DFT results

Task: estimate the GGA-PBEsol result for Ca2MgSbBi (Cmc21) (remark: without LO-TO splitting).
Answer: highest Γ-point phonon frequency 257 cm⁻¹

Task: estimate the GGA-PBEsol result for NbSiC2 (P63mc).
Answer: intrinsic resistivity at 300 K 42.7 μΩ cm

Q: What does WC give for Al4PdNiRu4 (Amm2) (-0.5% uniaxial deformation along [001])?
A: The density of states within about 0.2 eV of the Fermi energy is 1.087 states/eV per atom.

Q: What does LDA give for PtBa3N (Pm-3m)?
A: The density of states within about 0.2 eV of the Fermi energy is 0.587 states/eV per atom.

Q: What does HSE06 give for infinite-layer CuCaO2 (uniaxially strained by +2% along [100], zero transverse strain)?
A: The density of states within about 0.2 eV of the Fermi energy is 0.143 states/eV per atom, the strain energy is 4.054 meV per atom and the longitudinal stress in uniaxial tension (+) or compression (−) is 5.380 GPa.

Task: estimate the revPBE0 result for CrLi2OBr5 (Cm) (remark: doubtful: it relaxed to a cell whose proportions differ from the given one's by over 8%).
Answer: total magnetic moment per atom 0.11 μB/atom

Task: estimate the OFR2 result for ordered In0.25Ga0.75P0.25Sb0.75 (Cm).
Answer: E_f 0.05 eV/atom

Task: estimate the GGA-PBEsol result for Ru5Si (Cmmm).
Answer: density of states within about 0.2 eV of the Fermi energy 1.016 states/eV per atom

Task: estimate the r²SCAN result for La2Ge2Te (R-3m) (remark: without LO-TO splitting).
Answer: highest Γ-point phonon frequency 161 cm⁻¹

Q: What does HSE06 give for NbTaSrBa3S9 (P3m1)?
A: The volume is 27.3 Å³ per atom.

Task: estimate the GGA-PBEsol result for CuNiSr2As2 (P-6m2).
Answer: E_f -0.80 eV/atom

Q: What does r²SCAN give for Hg3Cd3Se5Te (P3m1) (under biaxial strain of -1.5% in the (10-10) plane)?
A: The lowest Γ-point phonon frequency excluding acoustic modes (imaginary reported as negative) is 14.28 cm⁻¹.

Task: estimate the GGA-PBEsol result for In3LiSb2Te2 (P-4m2).
Answer: volume 33.4 Å³ per atom

Task: estimate the PET-MAD-S 1.6 (machine-learned potential) result for AgYF4 (P4/mmm).
Answer: E_f -3.37 eV/atom

Task: estimate the PET-MAD-S 1.6 (machine-learned potential) result for ordered AlAs0.8Sb0.2 (I-4) (-1.6% uniaxial deformation along [001]).
Answer: volume 24.0 Å³ per atom

Task: estimate the GGA-PBEsol result for SrCoO6Br (P312) (-1% uniaxial strain along [0001]) (remark: without LO-TO splitting).
Answer: highest Γ-point phonon frequency 699 cm⁻¹

Task: estimate the r²SCAN result for Pd2YMg (Fm-3m).
Answer: volume 18.9 Å³ per atom

Q: What does GGA-PBEsol give for AlWN3 (P21/m)?
A: The E_f is -0.60 eV/atom.

Task: estimate the GGA-PBEsol result for ZrSn2O6 (P-31m).
Answer: average electron effective mass 0.37 m_0

Q: What does AM05 give for LaY2NC2 (P-3m1) (+2% biaxial strain in the (0001) plane, other dimensions held)?
A: The computed E_gap is 0.00 eV.

Q: What does HSE06 give for Nb2Ca2O7 (Cmc21)?
A: The lowest Γ-point phonon frequency excluding acoustic modes (imaginary reported as negative) is 59.15 cm⁻¹.

Q: What does DD-PBE0 give for TaInO4 (C2/m)?
A: The computed E_gap is 5.97 eV.

Q: What does DD-r2SCANH give for Ba4N2Se (Cmcm)?
A: The computed E_gap is 1.14 eV.

Task: estimate the HSE06+D3(BJ) result for Ti2HfTe6 (P-31m) (under biaxial strain of -2% in the (0001) plane) (remark: doubtful).
Answer: strain energy 7.354 meV per atom